Computed values

| Compound | Symmetry | Case | Functional | Remark | Result |
|---|---|---|---|---|---|
| Al1 Cd1 Cu1 Te3 | Cm | nitrogen at the tellurium position, 2a position with (x, y, z) = (0.15, 0, 0.88) | HSE06 | - | (0/-) charge transition level above the VBM 0.04 eV; (0/-) charge transition level below the CBM 1.47 eV |
| P2 S4 Zr5 | R-3m | - | r2SCAN+rVV10 | - | layer strain upon isolation from the bulk 0.0 %; interlayer distance in the bulk crystal 18.76 Å; closest atomic contact between neighboring layers 3.59 Å |
| DyPSe3S | P-1 | Se vacancy, site 2i at 0.07 0.04 0.73 | r2SCAN+rVV10 with HSE06 band edges | further charges may be stable | photoluminescence linewidth at 300 K for recombination of a conduction-band electron with the defect in charge state +1 0.41 eV |
| BaMg2PtAg | I4mm | (101) surface, ending in Mg over Ag and, on the other side, ending in Ba over Mg | r²SCAN | - | average surface energy 0.83 J/m2; average tensile surface stress (τ_11 + τ_22)/2 0.8 N/m |
| CuAlS0.214Se1.786 | I-42d | random mixed crystal | HSE06 | - | calculated SOC-corrected band gap 2.34 eV; calculated E_g bowing factor 0.17 eV |
| Ba2 O6 Sb1 Sc1 | Fm-3m | missing antimony atom | r2SCAN with HSE06 band edges | further charges may be stable | (2+/0) charge transition level above the VBM 1.42 eV; (2+/0) charge transition level below the CBM 3.93 eV; (0/-) charge transition level above the VBM 1.59 eV; (0/-) charge transition level below the CBM 3.75 eV; (-/5-) charge transition level above the VBM 2.10 eV; (-/5-) charge transition level below the CBM 3.25 eV |
| cubic Ag2O | Pn-3m | (221) surface, ending in half a plane of Ag over O, from the bulk band edges | r²SCAN | - | VBM depth below vacuum 5.20 eV |
| zircon-type lutetium arsenate(1 0 0) surface | - | top layer O, then LuAsO2 | r²SCAN | - | E_SS − E_V (filled surface states) 0.48 eV; direction-averaged surface stress (tensile positive) 1.8 N/m |
| Li8 Nb7 O24 Ta1 | R3 | neutral missing tantalum atom, at the Ta-rich extreme | r²SCAN | - | ΔE_f without atomic relaxation 20.39 eV; change in total magnetic moment 1 Bohr magnetons |
| cesium tetrathiomolybdate (Cs2MoS4) | Pnma | (0 0 1) surface plane, top layer Cs, then 2 S, from the bulk band edges | r2SCAN+rVV10 | - | VBM depth below vacuum 5.21 eV |
| Pb0.745Ca0.255S | Fm-3m | random mixed crystal | r2SCAN+rVV10 | - | E_f -1.12 eV atom⁻¹ |
| Al2 Mg1 Si2(10-10) surface | P-3m1 | top layer a half-occupied layer of Mg, then AlSi | r²SCAN | - | γ_surf 0.96 J/m2 |